Computed values

When the zinc impurity at a Σ13 (431)/[-111] symmetric tilt grain boundary in face-centered cubic copper (solute in place of Cu, solute density per area 3.07 nm⁻²) is calculated with DFT-r2SCAN, the smallest distance between an zinc atom and any copper atom is 2.52 angstrom, the net atomic charge of the Zn solute from Bader analysis is 0.31 e and the Δδ$_n$ (normal expansion, relative to clean GB) is 0.06 angstrom.